With r2SCAN+rVV10, we obtain for the gadolinium scandium antimonide GdScSb (P4/nmm, No. 129) an antimony 5s occupation number per atom of 1.5, a DOS-weighted average of E − E_F over occupied Sb 5s states of -9.99 eV, an antimony 5p occupation number per atom of 3.8 and a DOS-weighted average of E − E_F over occupied Sb 5p states of -3.25 eV.